{"compound": "SnGe₄Si (112̄0) surface", "space_group": "P3m1", "system": "8.2 Å slab, dangling bonds saturated with H", "method": "PBEsol", "γ (relative to bulk and molecular H₂) [J m-2]": 0.286}
{"compound": "ordered Si₀.₅Ge₀.₅ (001) surface", "space_group": "C2/m", "system": "13.4 Å slab, dangling bonds saturated with H", "method": "PBEsol", "γ (relative to bulk and molecular H₂) [J m-2]": 0.385}
{"compound": "GeSi₂ (112̄0) surface", "space_group": "P3m1", "system": "5.9 Å slab, dangling bonds saturated with H", "method": "PBEsol", "remark": "doubtful: it includes the strain energy of another functional's geometry", "γ (relative to bulk and molecular H₂) [J m-2]": 0.132}
{"compound": "Ge₂Si (100) surface", "space_group": "C2/m", "system": "6.0 Å slab, dangling bonds saturated with H", "method": "PET-OMAD-S (machine-learned potential)", "γ (relative to bulk and molecular H₂) [J m-2]": 0.229}
{"compound": "hexagonal-diamond germanium (0001) surface", "space_group": "P6₃/mmc", "system": "13.4 Å slab, dangling bonds saturated with H", "method": "PET-OMAD-S (machine-learned potential)", "γ (relative to bulk and molecular H₂) [J m-2]": 0.270}
{"compound": "ordered Si₀.₅Ge₀.₂₅Sn₀.₂₅ (112̄0) surface", "space_group": "R3m", "system": "8.2 Å slab, dangling bonds saturated with H", "method": "PBE", "γ (relative to bulk and molecular H₂) [J m-2]": 0.121}
{"compound": "ordered Sn₀.₂₅Si₀.₂₅Ge₀.₅ (100) surface", "space_group": "Pmn2₁", "system": "4.1 Å slab, dangling bonds saturated with H", "method": "r2SCAN", "γ (relative to bulk and molecular H₂) [J m-2]": 0.288}
{"compound": "zinc-blende SnC", "space_group": "F-43m", "system": "(110) surface, 7.1 Å film, hydrogen-capped", "method": "PBEsol", "γ (relative to bulk and molecular H₂) [J m-2]": -0.219}
{"compound": "SnGe", "space_group": "P63mc", "system": "(10-10) surface, 7.5 Å film, hydrogen-capped", "method": "PBEsol", "γ (relative to bulk and molecular H₂) [J m-2]": 0.373}
{"compound": "ordered Sn₀.₅Ge₀.₂₅Si₀.₂₅ (112̄0) surface", "space_group": "R3m", "system": "4.2 Å slab, dangling bonds saturated with H", "method": "PBEsol", "γ (relative to bulk and molecular H₂) [J m-2]": 0.210}
{"compound": "SiGeC2", "space_group": "P-4m2", "system": "(100) surface, 11.0 Å film, hydrogen-capped", "method": "SCAN", "remark": "doubtful: it includes the strain energy of another functional's geometry", "γ (relative to bulk and molecular H₂) [J m-2]": -0.236}
{"compound": "silicon-III (110) surface", "system": "9.3 Å slab, dangling bonds saturated with H", "method": "r2SCAN", "γ (relative to bulk and molecular H₂) [J m-2]": 0.047}
{"compound": "hexagonal diamond tin (101̄0) surface", "system": "8.0 Å slab, dangling bonds saturated with H", "method": "PET-OMat-S (machine-learned potential)", "γ (relative to bulk and molecular H₂) [J m-2]": 0.362}
{"compound": "SnSi₂ (112̄0) surface", "space_group": "P3m1", "system": "6.2 Å slab, dangling bonds saturated with H", "method": "PW91", "remark": "doubtful: it includes the strain energy of another functional's geometry", "γ (relative to bulk and molecular H₂) [J m-2]": 0.133}
{"compound": "Sn2SiGe3", "space_group": "Imm2", "system": "(100) surface, 8.3 Å film, hydrogen-capped", "method": "PBEsol", "γ (relative to bulk and molecular H₂) [J m-2]": 0.338}
{"compound": "ordered Ge₀.₁₂₅Si₀.₈₇₅ (010) surface", "space_group": "Cmm2", "system": "4.7 Å slab, dangling bonds saturated with H", "method": "PET-OMat-S (machine-learned potential)", "γ (relative to bulk and molecular H₂) [J m-2]": 0.344}
{"compound": "ordered Ge₀.₂₅Si₀.₇₅ (112̄0) surface", "space_group": "P3m1", "system": "5.8 Å slab, dangling bonds saturated with H", "method": "PBEsol", "γ (relative to bulk and molecular H₂) [J m-2]": 0.219}
{"compound": "ordered Sn₀.₅Si₀.₅ (100) surface", "space_group": "Pmma", "system": "8.6 Å slab, dangling bonds saturated with H", "method": "PET-OMat-S (machine-learned potential)", "γ (relative to bulk and molecular H₂) [J m-2]": 0.178}
{"compound": "hexagonal diamond (carbon)", "system": "(101̄0) surface, 17.4 Å slab, dangling bonds saturated with H", "method": "r2SCAN", "remark": "doubtful: it includes the strain energy of another functional's geometry", "γ (relative to bulk and molecular H₂) [J m-2]": -0.670}
{"compound": "Ge5Si", "space_group": "P3m1", "system": "(11-20) surface, 8.1 Å film, hydrogen-capped", "method": "PBE", "γ (relative to bulk and molecular H₂) [J m-2]": 0.297}
{"compound": "SnGeSi₄ (112̄0) surface", "space_group": "P3m1", "system": "8.1 Å slab, dangling bonds saturated with H", "method": "r2SCAN", "γ (relative to bulk and molecular H₂) [J m-2]": 0.121}
{"compound": "SnSi₂Ge₃ (112̄0) surface", "space_group": "P3m1", "system": "6.2 Å slab, dangling bonds saturated with H", "method": "LDA", "remark": "doubtful: it includes the strain energy of another functional's geometry", "γ (relative to bulk and molecular H₂) [J m-2]": 0.091}
{"compound": "2H-silicon carbide (101̄0) surface", "system": "8.0 Å slab, dangling bonds saturated with H", "method": "PBE", "remark": "doubtful: it includes the strain energy of another functional's geometry", "γ (relative to bulk and molecular H₂) [J m-2]": -0.030}
{"compound": "Ge₅Sn (112̄0) surface", "space_group": "P3m1", "system": "6.2 Å slab, dangling bonds saturated with H", "method": "PBEsol", "γ (relative to bulk and molecular H₂) [J m-2]": 0.349}
{"compound": "ordered Ge₀.₈Si₀.₂ (100) surface", "space_group": "C2/m", "system": "5.7 Å slab, dangling bonds saturated with H", "method": "LDA", "remark": "doubtful: it includes the strain energy of another functional's geometry", "γ (relative to bulk and molecular H₂) [J m-2]": 0.159}
{"compound": "SnGe₂ (100) surface", "space_group": "C2/m", "system": "6.3 Å slab, dangling bonds saturated with H", "method": "PBE+D3(BJ)", "remark": "doubtful: it includes the strain energy of another functional's geometry", "γ (relative to bulk and molecular H₂) [J m-2]": 0.605}
{"compound": "Si₃GeSn₂ (100) surface", "space_group": "Imm2", "system": "4.1 Å slab, dangling bonds saturated with H", "method": "LDA", "remark": "doubtful: it includes the strain energy of another functional's geometry", "γ (relative to bulk and molecular H₂) [J m-2]": 0.213}
{"compound": "Si₃Ge₂Sn (112̄0) surface", "space_group": "P3m1", "system": "8.1 Å slab, dangling bonds saturated with H", "method": "LDA", "remark": "doubtful: it includes the strain energy of another functional's geometry", "γ (relative to bulk and molecular H₂) [J m-2]": 0.025}
{"compound": "ordered Sn₀.₂₅Si₀.₇₅ (100) surface", "space_group": "Pmn2₁", "system": "8.1 Å slab, dangling bonds saturated with H", "method": "rVV10", "remark": "doubtful: it includes the strain energy of another functional's geometry", "γ (relative to bulk and molecular H₂) [J m-2]": 0.295}
{"compound": "SnGeSi (100) surface", "space_group": "Imm2", "system": "8.2 Å slab, dangling bonds saturated with H", "method": "MACE-MPA-0 (machine-learned potential)", "γ (relative to bulk and molecular H₂) [J m-2]": 0.174}